Crystal; Space group; Method; Cell volume per atom [Å³/atom]
PbHgSeTe; Pmm2; WC; 37.2